At the B2GP-PLYP-D3(BJ)//ωB97X-D3(BJ) level, cleavage of the LuH–H bond in gas-phase LuH2 (remark: not checked against measurements) shows a 0 K bond dissociation energy of 2.16 eV.
According to r²SCAN+rVV10, wurtzite GaN co-doped with Mg (25% of cation sites) and Zr (25% of cation sites) (no applied stress, one SQS realization with cell contents Ga24Mg12Zr12N48, uniformly poled (one domain)) (remark: this method missed its lab check) has a piezoelectric tensor component d33 of 29.8 pm/V, a piezoelectric tensor component d31 of -10.5 pm/V, a piezoelectric tensor component d15 of -3.6 pm/V and an effective thin-film piezoelectric constant d33,f, clamped in plane, along c of 15.72 pm/V.
According to DFT-PBEsol, Ir (Fm-3m, cubic) (uniaxial tension along [111] superimposed on a constant hydrostatic pressure of 8 GPa, other stress components relaxed, stress and strain relative to the hydrostatic state) (remark: not checked against measurements; in r2SCAN an instability sets in before the peak) has a theoretical tensile strength, taken at the first true-stress peak of 58.5 GPa and an ε_eng at peak tensile stress of 17.5 %.
At the DD-RSH-CAM level, a Ce dopant on an In site in bixbyite In2O3 (24d site, 6-fold O coordination, mean distance 2.19 Å) (remark: a lower state may be missing; a further charge may be stable; not checked against measurements) shows an upper limit of the stable charge-state range of 1 e and a minimum stable charge q_min of 0.00 e.
According to HISS, interstitial O in amorphous InGaZnO4 (at a site where it rests at charge 0 as a peroxide ion, with O bonded to Ga at 1.86 Å, Ga at 2.25 Å, and O bonded to Zn at 1.92 Å, Fermi level at the conduction band minimum, against ½O2) (remark: a learned potential made the glass; not checked against measurements, and a related check on crystals missed; a single hole may be bound too weakly; one site in one model; includes a lasting rearrangement of the glass) has a charged-state formation energy (q = -1) of -0.65 eV.
According to DD-PBE0, substitutional F on the O site in amorphous In-Ga-O (In:Ga = 1:1) (O site, originally CN = 3 with r(O–Ga) = 1.84, 1.86 Å and r(O–In) = 2.08 Å, E_C − E_F = 0, w.r.t. ½F2 and ½O2) (remark: a learned potential made the glass; not checked against measurements; one site in one model; includes a lasting rearrangement of the glass) has a charged-state formation energy (q = -1) of 1.31 eV.
At the RPBE//r²SCAN+rVV10 level, the reaction O-H* + InEt3 → O-InEt2* + C2H6 (first ligand exchange) on hexagonal wurtzite ZnO(0001) surface hydroxylated with 5.6 bridge-bonded OH per nm² (slab model with a 1.08 nm² lateral cell) (remark: not checked against measurements; the polar slab has an unscreened field) shows an adsorption energy before reaction (negative if bound) of -0.05 eV, an energy of the separated products relative to the separated reactants of -1.00 eV, an energy change from the separated reactants to the separated products, at the energetically preferred site found of -1.20 eV, a reaction energy excluding product desorption (separated reactants to adsorbed products) of -0.69 eV and an energy needed to release the adsorbed product into the gas phase of -0.31 eV.
According to r²SCAN+rVV10, the reaction Si-O + H2O → Si-OH + H-O of one molecule with one Si-O bond in amorphous SiOₓ with x = 1.5 (modelled as Si44O66) (at one 1.63 Å bond picked as typical, with the attacked Si bonded to 4 O, and the leaving O to 2 Si at an angle of 156° to the bond, with the molecule beside it, before it reacts) (remark: the glass is a bond-switching model) has a partial charge of the attacked silicon from Bader analysis of 3.27 e, a partial charge (Bader) on the leaving O of -1.64 e, an atoms-in-molecules (AIM) net charge of the molecule's oxygen of -1.25 e and a partial charge (Bader) on the transferred H of 0.61 e.
According to DFT-r2SCAN, oxygen vacancy in amorphous In–Ga–Zn–O (In:Ga:Zn = 3:1:2) (averaged across samples) (remark: a learned potential made the glass; not checked against measurements) has an effective long-range hopping barrier with the deepest site as energy zero, charge +2 of 1.39 eV.
At the transition-state theory on r²SCAN+rVV10 (no better than guessing on published processes) level, the initial uptake of Si2H6 with no inhibitor on Si(100) (bare, buckled dimers, p(2×2)) vs. Al2O3 (amorphous, 7.2 OH nm⁻²) (P_prec = 10 Pa) (remark: this method missed its lab check on sticking probabilities; first steps on ideal surfaces, not a film's selectivity; one patch of a glass that a learned potential made; the limits are for a further step that takes 1 s or no time; the slab has a lower form; this approach missed its lab check on selectivity) shows a lower bound of the common logarithm of the bare Si to Al2O3 uptake-rate ratio at T = 500 °C of 4.2, a lower bound of the common logarithm of the bare Si to Al2O3 uptake-rate ratio at T = 600 °C of 3.1, an upper bound on log₁₀[r_uptake(bare Si)/r_uptake(Al2O3)] at T = 500 °C of 5.5 and an upper bound on log₁₀[r_uptake(bare Si)/r_uptake(Al2O3)] at T = 600 °C of 4.9.
At the RPBE//rev-vdW-DF2 level, the Cl dissociation step SiCl3OC(CH3)(CHC(CH3)(O))(ad) → SiCl2OC(CH3)(CHC(CH3)(O))(ad) + Cl(ad) on the Si-terminated PtSi(011) slab (bulk cell with b < a < c) shows an E_TS relative to the gas-phase reactant of 0.07 eV.
According to DFT-r2SCAN, an O atom (bonded to 2 In and 2 Ga; 3.28 Å from the defect) at interstitial H (charge -1; as H on metal; nearest metals Ga at 1.6 Å, Ga at 2.1 Å, Ga at 3.1 Å, In at 3.2 Å and In at 3.2 Å) in In-Ga-Zn oxide (amorphous, 3:1:1 metal atomic ratio) (remark: such values missed their lab check; a learned potential made the glass; usually not the lowest form at this charge) has a ¹⁷O NMR quadrupolar coupling parameter C_Q of -2.21 MHz and an EFG asymmetry parameter η of 0.83.